Calculated properties

We ran strained cells' levels (r²SCAN, without spin-orbit coupling) on Sc2O2S (P63/mmc) and found that its hole deformation potential is 4.1 eV.

We ran strained cells' levels (r²SCAN, without spin-orbit coupling) on Na2Sr3P4 (P21/c) and found that its hole deformation potential is 1.9 eV.

When In4Se3S (P63mc, No. 186) is calculated with strained cells' levels (r²SCAN, without spin-orbit coupling), the hole deformation potential is 2.7 eV.

We ran strained cells' levels (r²SCAN, without spin-orbit coupling) on Cu2Ga2Se3S (C2, No. 5) and found that its hole deformation potential is 2.0 eV.

We ran strained cells' levels (r²SCAN, without spin-orbit coupling) on MgCN2 (R-3m, No. 166) and found that its hole deformation potential is 2.2 eV.

When K3SbSe3 (P213) is calculated with strained cells' levels (r²SCAN, without spin-orbit coupling), the hole deformation potential is 1.0 eV.

We ran strained cells' levels (r²SCAN, without spin-orbit coupling) on Al2TeSe4 (I4/m, No. 87) and found that its hole deformation potential is 1.2 eV.

When Nb2Te9 (P-1, No. 2) (temperature: 300, bands: hse06, carriers: holes, doping: 19) is calculated with strained cells' levels (r²SCAN, without spin-orbit coupling), the hole deformation potential is 0.4 eV.

When Cs4ZnP2 (R-3m, No. 166) is calculated with strained cells' levels (r²SCAN, without spin-orbit coupling), the hole deformation potential is 1.3 eV.

When karrooite (MgTi2O5) (Cmcm) is calculated with strained cells' levels (r²SCAN, without spin-orbit coupling), the hole deformation potential is 2.3 eV.

When Sr5P8 (C2/m) is calculated with strained cells' levels (r²SCAN, without spin-orbit coupling), the hole deformation potential is 2.1 eV.

We ran strained cells' levels (r²SCAN, without spin-orbit coupling) on sulvanite Cu3NbSe4 (P-43m) and found that its hole deformation potential is 0.9 eV.

When Cu2ZnSiTeS3 (Cm, No. 8) is calculated with strained cells' levels (r²SCAN, without spin-orbit coupling), the hole deformation potential is 1.9 eV.

We ran strained cells' levels (r²SCAN, without spin-orbit coupling) on MgZn2Te3 (Cc, No. 9) and found that its hole deformation potential is 2.0 eV.

When Sr3Rh(CN)3 (P63/m, No. 176) is calculated with strained cells' levels (r²SCAN, without spin-orbit coupling), the hole deformation potential is 2.1 eV.

When AgCuCdSiS4 (I-4, No. 82) is calculated with strained cells' levels (r²SCAN, without spin-orbit coupling), the hole deformation potential is 1.1 eV.